With transition-state theory on r²SCAN+rVV10, we obtain for the reaction [C3H8N]* + Hf(NMe2)4 → NMe2* + [C3H8N]Hf(NMe2)3* (Hf(NMe2)4 = tetrakis(dimethylamido)hafnium) at a full inhibitor layer of trimethylamine (bound by NMe3 → C3H8N* + ½ H2; 3.2 per nm²), less one molecule per cell, on bare ruthenium(0001) (1.57 nm² surface unit cell, gas-phase pressure of 10 Pa) (remark: not checked against measurements; from a constrained structure, not a true saddle; with estimated vibrations) a log10 of the pre-exponential factor for the reaction from the adsorbed state in s⁻¹ at 250 °C of 8.6 and a log10 of the rate constant from the adsorbed state in s⁻¹ at 250 °C of 0.8. Calculations on the reaction [C2H3O2]* + MoCl5 → Cl* + [C2H3O2]MoCl4* at a full inhibitor layer of acetic acid (bound by AcOH → C2H3O2* + ½ H2; 6.7 per nm²), less one molecule per cell, on bare copper(111) (1.48 nm² surface unit cell, gas-phase pressure of 10 Pa) with transition-state theory on r²SCAN+rVV10 (remark: not checked against measurements; from a constrained structure, not a true saddle; the adsorbed precursor is ionized, so this holds only at about one per cell; the rate leaves out the wait in a deeper state, so may be far too fast; the top may be a constrained point on the way into the layer; with estimated vibrations) yield a log10 of the pre-exponential factor for the reaction from the adsorbed state in s⁻¹ at 400 °C of 12.2 and a log10 of the rate constant from the adsorbed state in s⁻¹ at 400 °C of 10.3. With transition-state theory on r²SCAN+rVV10, we obtain for the reaction MoOF3* + H2 → MoHF3(OH)* on β-Si3N4(0001) with 6.0 OH and 6.0 NH per nm², carrying the product of O-H* + MoOF4 → O-MoOF3* + HF (1.50 nm² cell, gas at 10 Pa) (remark: not checked against measurements; the precursor's own reaction is doubtful; the slab has a lower form; with estimated vibrations) a log10 of the pre-exponential factor for the reaction from the adsorbed state in s⁻¹ at 250 °C of 10.8 and a log10 of the rate constant from the adsorbed state in s⁻¹ at 250 °C of -10.5. Calculations on the reaction [C6H15O3Si]* + MoO2Cl2 → Cl* + [C6H15O3Si]MoO2Cl* at a full inhibitor layer of trimethoxy(propyl)silane (bound by Si(nPr)(OMe)3 → SiC6H15O3* + ½ H2; 1.8 per nm²) on bare Pt(111) (1.67 nm² cell, gas at 10 Pa) with transition-state theory on r²SCAN+rVV10 (remark: not checked against measurements; from a constrained structure, not a true saddle; the top may be a constrained point on the way into the layer; with estimated vibrations) yield a log10 of the pre-exponential factor for the reaction from the adsorbed state in s⁻¹ at 400 °C of 13.1 and a log10 of the rate constant from the adsorbed state in s⁻¹ at 400 °C of 11.3. Calculations on the reaction O-[C4H12NSi]* + WF6 → O-WF5* + [C4H12NSi]F at a full inhibitor layer of bis(dimethylamino)dimethylsilane (bound by SiMe2(NMe2)2 + H* → SiC4H12N* + C2H7N; 1.8 per nm²) on amorphous Al2O3 with 7.2 OH/nm² (1.11 nm² surface unit cell, gas-phase pressure of 10 Pa) with transition-state theory on r²SCAN+rVV10 (remark: not checked against measurements; an unconfirmed saddle; one patch of a glass that a learned potential made; the slab has a lower form; with estimated vibrations) yield a log10 of the pre-exponential factor for the reaction from the adsorbed state in s⁻¹ at 400 °C of 11.8 and a log10 of the rate constant from the adsorbed state in s⁻¹ at 400 °C of 2.5. With transition-state theory on r²SCAN+rVV10, we obtain for the reaction SiMe3(NMe2) → C5H14NSi* + H* (by C-H scission; SiMe3(NMe2) = (dimethylamino)trimethylsilane) on clean TiC (100) facet (1.21 nm² surface unit cell, gas-phase pressure of 10 Pa) (remark: this method missed its lab check on sticking probabilities; with estimated vibrations) a log10 of the pre-exponential factor for the reaction from the adsorbed state in s⁻¹ at 250 °C of 10.8 and a log10 of the rate constant from the adsorbed state in s⁻¹ at 250 °C of 1.0. Calculations on the reaction Ta(NtBu)(NMe2)3 → Ta(NMe2)3* + NtBu* (Ta(NtBu)(NMe2)3 = (tert-butylimido)tris(dimethylamido)tantalum) on bare Mo(110) (1.12 nm² cell, gas at 10 Pa) with transition-state theory on r²SCAN+rVV10 (remark: this method missed its lab check on sticking probabilities; crowded by its periodic images; with estimated vibrations) yield a log10 of the pre-exponential factor for the reaction from the adsorbed state in s⁻¹ at 250 °C of 13.3 and a log10 of the rate constant from the adsorbed state in s⁻¹ at 250 °C of 5.7. With transition-state theory on r²SCAN+rVV10, we obtain for the reaction Ru(tmm)(CO)3 → Ru(tmm)(CO)2* + CO (Ru(tmm)(CO)3 = tricarbonyl(trimethylenemethane)ruthenium) at a full inhibitor layer of butyltrihydroxysilane (bound by Si(nBu)(OH)3 + H* → SiC4H11O2* + H2O; 2.8 per nm²), less one molecule per cell, on amorphous SiO2 with 4.1 OH/nm² (1.45 nm² surface unit cell, gas-phase pressure of 10 Pa) (remark: not checked against measurements; one patch of a glass that a learned potential made; the slab has a lower form; with estimated vibrations) a log10 of the pre-exponential factor for the reaction from the adsorbed state in s⁻¹ at 250 °C of 11.9 and a log10 of the rate constant from the adsorbed state in s⁻¹ at 250 °C of -4.8. Calculations on the reaction [C3H7O]* + HfCp(NMe2)3 → NMe2* + [C3H7O]Hf(C5H5)(NMe2)2 (HfCp(NMe2)3 = (cyclopentadienyl)tris(dimethylamido)hafnium) at a full inhibitor layer of isopropanol (bound by iPrOH → C3H7O* + ½ H2; 4.0 per nm²), less one molecule per cell, on bare tungsten(110) (1.48 nm² surface unit cell, gas-phase pressure of 10 Pa) with transition-state theory on r²SCAN+rVV10 (remark: not checked against measurements; from a constrained structure, not a true saddle; the top may be a constrained point on the way into the layer; with estimated vibrations) yield a log10 of the pre-exponential factor for the reaction from the adsorbed state in s⁻¹ at 250 °C of 8.2 and a log10 of the rate constant from the adsorbed state in s⁻¹ at 250 °C of 0.3. With transition-state theory on r²SCAN+rVV10, we obtain for the reaction O-[C3H9Si]* + Hf(MeCp)2Me2 → O-Hf(MeCp)2Me* + [C3H9Si]Me (Hf(MeCp)2Me2 = dimethylbis(methylcyclopentadienyl)hafnium) at a full inhibitor layer of (dimethylamino)trimethylsilane (bound by SiMe3(NMe2) + H* → SiC3H9* + C2H7N; 2.5 per nm²) on amorphous HfO2 with 6.7 OH/nm² (1.19 nm² surface unit cell, gas-phase pressure of 10 Pa) (remark: not checked against measurements; from a constrained structure, not a true saddle; one patch of a glass that a learned potential made; with estimated vibrations) a log10 of the pre-exponential factor for the reaction from the adsorbed state in s⁻¹ at 250 °C of 11.3 and a log10 of the rate constant from the adsorbed state in s⁻¹ at 250 °C of -24.6. Calculations on the reaction HfCl4 → HfCl3* + Cl* at a full inhibitor layer of butanethiol (bound by BuSH + OH* → C4H9S* + H2O; 5.7 per nm²) on wurtzite CoO(0001) with 5.7 bridging OH per nm² (a model of native cobalt oxide) (1.40 nm² surface unit cell, gas-phase pressure of 10 Pa) with transition-state theory on r²SCAN+rVV10 (remark: not checked against measurements; a structure isn't fully relaxed; from a constrained structure, not a true saddle; with estimated vibrations) yield a log10 of the pre-exponential factor for the reaction from the adsorbed state in s⁻¹ at 250 °C of 11.7 and a log10 of the rate constant from the adsorbed state in s⁻¹ at 250 °C of -18.1. With transition-state theory on r²SCAN+rVV10, we obtain for the reaction [C6H6N]* + Ru(tmm)(CO)3 → [C6H6N]Ru(tmm)(CO)2* + CO (Ru(tmm)(CO)3 = tricarbonyl(trimethylenemethane)ruthenium) at a full inhibitor layer of aniline (bound by aniline → C6H6N* + ½ H2; 4.5 per nm²) on clean TiN (100) facet (1.78 nm² surface unit cell, gas-phase pressure of 10 Pa) (remark: not checked against measurements; from a constrained structure, not a true saddle; its electronic state is in doubt; with estimated vibrations) a log10 of the pre-exponential factor for the reaction from the adsorbed state in s⁻¹ at 250 °C of 11.3 and a log10 of the rate constant from the adsorbed state in s⁻¹ at 250 °C of -43.1.